{"compound": "polar orthorhombic hafnium oxide", "space_group": "Pca21", "system": "N-vacancy pair (N_O–V_O), lowest-energy structure taken separately for each charge", "method": "hybrid DFT (HSE06)", "remark": "the supercell may bias an open shell's anisotropy; its two charges lie on unlike sites or axes; not checked against measurements", "thermodynamic transition level ε(0/-1) relative to the valence band maximum at a hydrostatic volumetric strain of -1.5% [eV]": 4.146, "thermodynamic transition level ε(0/-1) relative to the valence band maximum at a hydrostatic volumetric strain of +1.5% [eV]": 4.145, "defect level E(0/-1) − E_v, (001) biaxial strain of -2% [eV]": 4.262, "thermodynamic transition level ε(0/-1) relative to the valence band maximum, uniaxial stress along [100] giving -1% strain [eV]": 4.147, "thermodynamic transition level ε(0/-1) relative to the valence band maximum, uniaxial stress along [100] giving +1% strain [eV]": 4.140}
{"compound": "InGaZnO4", "space_group": "P2/m", "system": "Fe on Ga's site, with its cations ordered, in its lowest form at each charge", "method": "hybrid DFT (HSE06)", "remark": "the supercell may bias an open shell's anisotropy; not checked against measurements", "thermodynamic transition level ε(+1/0) relative to the valence band maximum at a hydrostatic volumetric strain of -1.5% [eV]": 0.656, "thermodynamic transition level ε(+1/0) relative to the valence band maximum at a hydrostatic volumetric strain of +1.5% [eV]": 0.627, "defect level E(+1/0) − E_v, (001) biaxial strain of -2% [eV]": 0.664, "defect level E(+1/0) − E_v, (001) biaxial strain of +2% [eV]": 0.640, "thermodynamic transition level ε(+1/0) relative to the valence band maximum, uniaxial stress along [100] giving -1% strain [eV]": 0.624, "thermodynamic transition level ε(+1/0) relative to the valence band maximum, uniaxial stress along [100] giving +1% strain [eV]": 0.659}
{"compound": "sapphire (alumina)", "system": "interstitial Mo atom (Mo_i), lowest-energy structure taken separately for each charge", "method": "hybrid DFT (HSE06)", "remark": "the supercell may bias an open shell's anisotropy; not checked against measurements", "thermodynamic transition level ε(+2/+1) relative to the valence band maximum at a hydrostatic volumetric strain of -1.5% [eV]": 5.052, "thermodynamic transition level ε(+2/+1) relative to the valence band maximum at a hydrostatic volumetric strain of +1.5% [eV]": 5.117, "defect level E(+2/+1) − E_v, (001) biaxial strain of -2% [eV]": 4.981, "defect level E(+2/+1) − E_v, (001) biaxial strain of +2% [eV]": 4.922, "CTL (+2/+1) from the valence band edge at -1% strain, [100] uniaxial loading, most favourable orientation [eV]": 5.057, "CTL (+2/+1) from the valence band edge at +1% strain, [100] uniaxial loading, most favourable orientation [eV]": 5.042}
{"compound": "Si2N2O", "space_group": "Cmc21", "system": "Sb on Si's site, in its lowest form at each charge", "method": "hybrid DFT (HSE06)", "remark": "the supercell may bias an open shell's anisotropy; not checked against measurements", "thermodynamic transition level ε(0/-1) relative to the valence band maximum at a hydrostatic volumetric strain of -1.5% [eV]": 3.334, "thermodynamic transition level ε(0/-1) relative to the valence band maximum at a hydrostatic volumetric strain of +1.5% [eV]": 3.219, "defect level E(0/-1) − E_v, (001) biaxial strain of -2% [eV]": 3.494, "defect level E(0/-1) − E_v, (001) biaxial strain of +2% [eV]": 3.155, "thermodynamic transition level ε(0/-1) relative to the valence band maximum, uniaxial stress along [100] giving -1% strain [eV]": 3.324, "thermodynamic transition level ε(0/-1) relative to the valence band maximum, uniaxial stress along [100] giving +1% strain [eV]": 3.212}
{"compound": "quartz (silica)", "space_group": "P3221", "system": "Nb replacing Si (Nb_Si), lowest-energy structure taken separately for each charge", "method": "hybrid DFT (HSE06)", "remark": "the supercell may bias an open shell's anisotropy; not checked against measurements", "thermodynamic transition level ε(0/-1) relative to the valence band maximum at a hydrostatic volumetric strain of -1.5% [eV]": 6.710, "thermodynamic transition level ε(0/-1) relative to the valence band maximum at a hydrostatic volumetric strain of +1.5% [eV]": 6.678, "defect level E(0/-1) − E_v, (001) biaxial strain of -2% [eV]": 6.773, "defect level E(0/-1) − E_v, (001) biaxial strain of +2% [eV]": 6.556, "CTL (0/-1) from the valence band edge at -1% strain, [100] uniaxial loading, most favourable orientation [eV]": 6.710, "CTL (0/-1) from the valence band edge at +1% strain, [100] uniaxial loading, most favourable orientation [eV]": 6.653}
{"compound": "bixbyite In2O3", "space_group": "Ia-3", "system": "interstitial F next to interstitial H, in its lowest form at each charge", "method": "hybrid DFT (HSE06)", "remark": "the supercell may bias an open shell's anisotropy; not checked against measurements", "thermodynamic transition level ε(+1/0) relative to the valence band maximum at a hydrostatic volumetric strain of -1.5% [eV]": 0.298, "thermodynamic transition level ε(+1/0) relative to the valence band maximum at a hydrostatic volumetric strain of +1.5% [eV]": 0.325, "thermodynamic transition level +1/0 above the valence band edge for -2% biaxial strain on (001), in the most stable defect orientation [eV]": 0.349, "thermodynamic transition level +1/0 above the valence band edge for +2% biaxial strain on (001), in the most stable defect orientation [eV]": 0.421, "CTL (+1/0) from the valence band edge at -1% strain, [110] uniaxial loading, most favourable orientation [eV]": 0.313, "CTL (+1/0) from the valence band edge at +1% strain, [110] uniaxial loading, most favourable orientation [eV]": 0.300}
{"compound": "β-Si3N4", "space_group": "P63/m", "system": "Pd on Si's site, in its lowest form at each charge", "method": "hybrid DFT (HSE06)", "remark": "the spin is unsure; the supercell may bias an open shell's anisotropy; not checked against measurements", "thermodynamic transition level ε(-1/-2) relative to the valence band maximum at a hydrostatic volumetric strain of -1.5% [eV]": 2.720, "thermodynamic transition level ε(-1/-2) relative to the valence band maximum at a hydrostatic volumetric strain of +1.5% [eV]": 2.632, "defect level E(-1/-2) − E_v, (001) biaxial strain of -2% [eV]": 2.633, "defect level E(-1/-2) − E_v, (001) biaxial strain of +2% [eV]": 2.696, "CTL (-1/-2) from the valence band edge at -1% strain, [100] uniaxial loading, most favourable orientation [eV]": 2.652, "CTL (-1/-2) from the valence band edge at +1% strain, [100] uniaxial loading, most favourable orientation [eV]": 2.684}
{"compound": "hexagonal lanthanum oxide", "space_group": "P-3m1", "system": "Al-O pair (Al_La–O_i), lowest-energy structure taken separately for each charge", "method": "hybrid DFT (HSE06)", "remark": "the pair may not be bound; not checked against measurements", "thermodynamic transition level ε(0/-2) relative to the valence band maximum at a hydrostatic volumetric strain of -1.5% [eV]": 2.048, "thermodynamic transition level ε(0/-2) relative to the valence band maximum at a hydrostatic volumetric strain of +1.5% [eV]": 1.953, "defect level E(0/-2) − E_v, (001) biaxial strain of -2% [eV]": 2.087, "defect level E(0/-2) − E_v, (001) biaxial strain of +2% [eV]": 1.828, "CTL (0/-2) from the valence band edge at -1% strain, [100] uniaxial loading, most favourable orientation [eV]": 1.989, "CTL (0/-2) from the valence band edge at +1% strain, [100] uniaxial loading, most favourable orientation [eV]": 1.998}
{"compound": "zinc-blende Si0.5Ge0.5", "system": "Rh replacing Si (Rh_Si), ordered alloy, lowest-energy configuration for each charge state", "method": "hybrid DFT (HSE06)", "remark": "the same atoms are lower as another defect; the spin is unsure; not checked against measurements", "thermodynamic transition level ε(0/-1) relative to the valence band maximum at a hydrostatic volumetric strain of -1.5% [eV]": 0.767, "thermodynamic transition level ε(0/-1) relative to the valence band maximum at a hydrostatic volumetric strain of +1.5% [eV]": 0.787, "thermodynamic transition level 0/-1 above the valence band edge for -2% biaxial strain on (001), in the most stable defect orientation [eV]": 0.572, "thermodynamic transition level 0/-1 above the valence band edge for +2% biaxial strain on (001), in the most stable defect orientation [eV]": 0.539, "CTL (0/-1) from the valence band edge at -1% strain, [110] uniaxial loading, most favourable orientation [eV]": 0.678, "CTL (0/-1) from the valence band edge at +1% strain, [110] uniaxial loading, most favourable orientation [eV]": 0.677}
{"compound": "beta-gallium oxide", "system": "Na replacing Ga (Na_Ga), lowest-energy structure taken separately for each charge", "method": "hybrid DFT (HSE06)", "remark": "the supercell may bias an open shell's anisotropy; not checked against measurements", "thermodynamic transition level ε(0/-1) relative to the valence band maximum at a hydrostatic volumetric strain of -1.5% [eV]": 1.366, "thermodynamic transition level ε(0/-1) relative to the valence band maximum at a hydrostatic volumetric strain of +1.5% [eV]": 1.343, "defect level E(0/-1) − E_v, (001) biaxial strain of +2% [eV]": 1.174, "thermodynamic transition level ε(0/-1) relative to the valence band maximum, uniaxial stress along [100] giving +1% strain [eV]": 1.283}
{"compound": "diamond cubic silicon", "space_group": "Fd-3m", "system": "interstitial Mn atom (Mn_i), lowest-energy structure taken separately for each charge", "method": "hybrid DFT (HSE06)", "thermodynamic transition level ε(+2/+1) relative to the valence band maximum at a hydrostatic volumetric strain of -1.5% [eV]": 0.354, "thermodynamic transition level ε(+2/+1) relative to the valence band maximum at a hydrostatic volumetric strain of +1.5% [eV]": 0.420, "thermodynamic transition level +2/+1 above the valence band edge for -2% biaxial strain on (001), in the most stable defect orientation [eV]": 0.212, "thermodynamic transition level +2/+1 above the valence band edge for +2% biaxial strain on (001), in the most stable defect orientation [eV]": 0.240, "CTL (+2/+1) from the valence band edge at -1% strain, [110] uniaxial loading, most favourable orientation [eV]": 0.294, "CTL (+2/+1) from the valence band edge at +1% strain, [110] uniaxial loading, most favourable orientation [eV]": 0.356}
{"compound": "monoclinic zirconia", "system": "Se replacing O (Se_O), lowest-energy structure taken separately for each charge", "method": "hybrid DFT (HSE06)", "remark": "the supercell may bias an open shell's anisotropy; not checked against measurements", "thermodynamic transition level ε(0/-1) relative to the valence band maximum at a hydrostatic volumetric strain of -1.5% [eV]": 5.091, "thermodynamic transition level ε(0/-1) relative to the valence band maximum at a hydrostatic volumetric strain of +1.5% [eV]": 5.012, "defect level E(0/-1) − E_v, (001) biaxial strain of -2% [eV]": 5.146, "defect level E(0/-1) − E_v, (001) biaxial strain of +2% [eV]": 4.990, "thermodynamic transition level ε(0/-1) relative to the valence band maximum, uniaxial stress along [100] giving -1% strain [eV]": 5.092, "thermodynamic transition level ε(0/-1) relative to the valence band maximum, uniaxial stress along [100] giving +1% strain [eV]": 4.996}
{"compound": "diamond (carbon)", "system": "Ti substitutional (Ti_C), lowest-energy structure taken separately for each charge", "method": "hybrid DFT (HSE06)", "remark": "a doubtful electronic state", "thermodynamic transition level ε(+1/0) relative to the valence band maximum at a hydrostatic volumetric strain of -1.5% [eV]": 0.038, "thermodynamic transition level ε(+1/0) relative to the valence band maximum at a hydrostatic volumetric strain of +1.5% [eV]": 0.039, "CTL (+1/0) from the valence band edge at +1% strain, [110] uniaxial loading, most favourable orientation [eV]": 0.010}
{"compound": "cubic gallium phosphide", "system": "vacancy-H pair (V_P–H_i), lowest-energy structure taken separately for each charge", "method": "hybrid DFT (HSE06)", "remark": "not checked against measurements", "thermodynamic transition level ε(+2/0) relative to the valence band maximum at a hydrostatic volumetric strain of -1.5% [eV]": 0.776, "thermodynamic transition level ε(+2/0) relative to the valence band maximum at a hydrostatic volumetric strain of +1.5% [eV]": 0.964, "thermodynamic transition level +2/0 above the valence band edge for -2% biaxial strain on (001), in the most stable defect orientation [eV]": 0.478, "thermodynamic transition level +2/0 above the valence band edge for +2% biaxial strain on (001), in the most stable defect orientation [eV]": 0.806, "CTL (+2/0) from the valence band edge at -1% strain, [110] uniaxial loading, most favourable orientation [eV]": 0.731, "CTL (+2/0) from the valence band edge at +1% strain, [110] uniaxial loading, most favourable orientation [eV]": 0.855}
{"compound": "magnesium oxide", "space_group": "Fm-3m", "system": "B-H pair (B_Mg–H_i), lowest-energy structure taken separately for each charge", "method": "hybrid DFT (HSE06)", "remark": "not checked against measurements", "thermodynamic transition level ε(+2/0) relative to the valence band maximum at a hydrostatic volumetric strain of -1.5% [eV]": 3.305, "thermodynamic transition level ε(+2/0) relative to the valence band maximum at a hydrostatic volumetric strain of +1.5% [eV]": 3.344, "thermodynamic transition level +2/0 above the valence band edge for -2% biaxial strain on (001), in the most stable defect orientation [eV]": 3.259, "thermodynamic transition level +2/0 above the valence band edge for +2% biaxial strain on (001), in the most stable defect orientation [eV]": 3.360, "CTL (+2/0) from the valence band edge at -1% strain, [110] uniaxial loading, most favourable orientation [eV]": 3.290, "CTL (+2/0) from the valence band edge at +1% strain, [110] uniaxial loading, most favourable orientation [eV]": 3.287}
{"compound": "zinc-blende silicon carbide", "system": "Mo replacing Si (Mo_Si), lowest-energy structure taken separately for each charge", "method": "hybrid DFT (HSE06)", "remark": "not checked against measurements", "thermodynamic transition level ε(+1/0) relative to the valence band maximum at a hydrostatic volumetric strain of -1.5% [eV]": 1.307, "thermodynamic transition level ε(+1/0) relative to the valence band maximum at a hydrostatic volumetric strain of +1.5% [eV]": 1.237, "thermodynamic transition level +1/0 above the valence band edge for -2% biaxial strain on (001), in the most stable defect orientation [eV]": 1.324, "thermodynamic transition level +1/0 above the valence band edge for +2% biaxial strain on (001), in the most stable defect orientation [eV]": 1.115, "CTL (+1/0) from the valence band edge at -1% strain, [110] uniaxial loading, most favourable orientation [eV]": 1.239, "CTL (+1/0) from the valence band edge at +1% strain, [110] uniaxial loading, most favourable orientation [eV]": 1.227}
{"compound": "zinc-blende gallium arsenide", "space_group": "F-43m", "system": "C-vacancy pair (C_As–V_As), lowest-energy structure taken separately for each charge", "method": "hybrid DFT (HSE06)", "thermodynamic transition level ε(+2/0) relative to the valence band maximum at a hydrostatic volumetric strain of -1.5% [eV]": 0.213, "thermodynamic transition level ε(+2/0) relative to the valence band maximum at a hydrostatic volumetric strain of +1.5% [eV]": 0.414, "thermodynamic transition level +2/0 above the valence band edge for -2% biaxial strain on (001), in the most stable defect orientation [eV]": 0.023, "thermodynamic transition level +2/0 above the valence band edge for +2% biaxial strain on (001), in the most stable defect orientation [eV]": 0.304, "CTL (+2/0) from the valence band edge at -1% strain, [110] uniaxial loading, most favourable orientation [eV]": 0.178, "CTL (+2/0) from the valence band edge at +1% strain, [110] uniaxial loading, most favourable orientation [eV]": 0.313}
{"compound": "diamond-cubic Ge", "space_group": "Fd-3m", "system": "P on Ge's site next to P on Ge's site, in its lowest form at each charge", "method": "hybrid DFT (HSE06)", "remark": "the pair may not be bound", "thermodynamic transition level ε(+1/0) relative to the valence band maximum at a hydrostatic volumetric strain of -1.5% [eV]": 0.318, "thermodynamic transition level ε(+1/0) relative to the valence band maximum at a hydrostatic volumetric strain of +1.5% [eV]": 0.284, "thermodynamic transition level +1/0 above the valence band edge for -2% biaxial strain on (001), in the most stable defect orientation [eV]": 0.207, "thermodynamic transition level +1/0 above the valence band edge for +2% biaxial strain on (001), in the most stable defect orientation [eV]": 0.076, "CTL (+1/0) from the valence band edge at -1% strain, [110] uniaxial loading, most favourable orientation [eV]": 0.210, "CTL (+1/0) from the valence band edge at +1% strain, [110] uniaxial loading, most favourable orientation [eV]": 0.216}
{"compound": "w-aluminum nitride", "system": "interstitial H atom (H_i), lowest-energy structure taken separately for each charge", "method": "hybrid DFT (HSE06)", "remark": "not checked against measurements", "thermodynamic transition level ε(+1/-1) relative to the valence band maximum at a hydrostatic volumetric strain of -1.5% [eV]": 3.213, "thermodynamic transition level ε(+1/-1) relative to the valence band maximum at a hydrostatic volumetric strain of +1.5% [eV]": 3.242, "defect level E(+1/-1) − E_v, (001) biaxial strain of -2% [eV]": 3.326, "defect level E(+1/-1) − E_v, (001) biaxial strain of +2% [eV]": 3.101, "thermodynamic transition level ε(+1/-1) relative to the valence band maximum, uniaxial stress along [100] giving -1% strain [eV]": 3.253, "thermodynamic transition level ε(+1/-1) relative to the valence band maximum, uniaxial stress along [100] giving +1% strain [eV]": 3.205}
{"compound": "cubic yttrium oxide", "system": "N replacing O (N_O), lowest-energy structure taken separately for each charge", "method": "hybrid DFT (HSE06)", "remark": "the supercell may bias an open shell's anisotropy; not checked against measurements", "thermodynamic transition level ε(0/-1) relative to the valence band maximum at a hydrostatic volumetric strain of -1.5% [eV]": 2.456, "thermodynamic transition level ε(0/-1) relative to the valence band maximum at a hydrostatic volumetric strain of +1.5% [eV]": 2.424, "thermodynamic transition level 0/-1 above the valence band edge for -2% biaxial strain on (001), in the most stable defect orientation [eV]": 2.472, "thermodynamic transition level 0/-1 above the valence band edge for +2% biaxial strain on (001), in the most stable defect orientation [eV]": 2.373, "CTL (0/-1) from the valence band edge at -1% strain, [110] uniaxial loading, most favourable orientation [eV]": 2.444, "CTL (0/-1) from the valence band edge at +1% strain, [110] uniaxial loading, most favourable orientation [eV]": 2.436}
{"compound": "c-boron nitride", "system": "C-H pair (C_N–H_i), lowest-energy structure taken separately for each charge", "method": "hybrid DFT (HSE06)", "remark": "the pair may not be bound; not checked against measurements", "thermodynamic transition level ε(0/-2) relative to the valence band maximum at a hydrostatic volumetric strain of -1.5% [eV]": 5.519, "thermodynamic transition level ε(0/-2) relative to the valence band maximum at a hydrostatic volumetric strain of +1.5% [eV]": 5.389, "thermodynamic transition level 0/-2 above the valence band edge for -2% biaxial strain on (001), in the most stable defect orientation [eV]": 5.481, "thermodynamic transition level 0/-2 above the valence band edge for +2% biaxial strain on (001), in the most stable defect orientation [eV]": 5.159, "CTL (0/-2) from the valence band edge at -1% strain, [110] uniaxial loading, most favourable orientation [eV]": 5.429, "CTL (0/-2) from the valence band edge at +1% strain, [110] uniaxial loading, most favourable orientation [eV]": 5.377}
{"compound": "zircon-type hafnium silicate", "system": "F-H pair (F_O–H_i), lowest-energy structure taken separately for each charge", "method": "hybrid DFT (HSE06)", "remark": "the pair may not be bound; not checked against measurements", "thermodynamic transition level ε(+2/0) relative to the valence band maximum at a hydrostatic volumetric strain of -1.5% [eV]": 3.934, "thermodynamic transition level ε(+2/0) relative to the valence band maximum at a hydrostatic volumetric strain of +1.5% [eV]": 3.961, "defect level E(+2/0) − E_v, (001) biaxial strain of -2% [eV]": 3.894, "defect level E(+2/0) − E_v, (001) biaxial strain of +2% [eV]": 3.988, "CTL (+2/0) from the valence band edge at -1% strain, [100] uniaxial loading, most favourable orientation [eV]": 3.935, "CTL (+2/0) from the valence band edge at +1% strain, [100] uniaxial loading, most favourable orientation [eV]": 3.958}
{"compound": "bixbyite scandium oxide", "system": "vacancy-vacancy pair (V_O–V_O), lowest-energy structure taken separately for each charge", "method": "hybrid DFT (HSE06)", "remark": "the supercell may bias an open shell's anisotropy; not checked against measurements", "thermodynamic transition level ε(+1/0) relative to the valence band maximum at a hydrostatic volumetric strain of -1.5% [eV]": 4.396, "thermodynamic transition level ε(+1/0) relative to the valence band maximum at a hydrostatic volumetric strain of +1.5% [eV]": 4.418, "thermodynamic transition level +1/0 above the valence band edge for -2% biaxial strain on (001), in the most stable defect orientation [eV]": 4.312, "thermodynamic transition level +1/0 above the valence band edge for +2% biaxial strain on (001), in the most stable defect orientation [eV]": 4.346, "CTL (+1/0) from the valence band edge at -1% strain, [110] uniaxial loading, most favourable orientation [eV]": 4.413, "CTL (+1/0) from the valence band edge at +1% strain, [110] uniaxial loading, most favourable orientation [eV]": 4.403}
{"compound": "α-gallium nitride", "system": "interstitial Rh atom (Rh_i), lowest-energy structure taken separately for each charge", "method": "hybrid DFT (HSE06)", "remark": "not checked against measurements", "thermodynamic transition level ε(+1/0) relative to the valence band maximum at a hydrostatic volumetric strain of -1.5% [eV]": 2.042, "thermodynamic transition level ε(+1/0) relative to the valence band maximum at a hydrostatic volumetric strain of +1.5% [eV]": 1.909, "defect level E(+1/0) − E_v, (001) biaxial strain of -2% [eV]": 1.937, "defect level E(+1/0) − E_v, (001) biaxial strain of +2% [eV]": 1.845, "CTL (+1/0) from the valence band edge at -1% strain, [100] uniaxial loading, most favourable orientation [eV]": 1.915, "CTL (+1/0) from the valence band edge at +1% strain, [100] uniaxial loading, most favourable orientation [eV]": 1.920}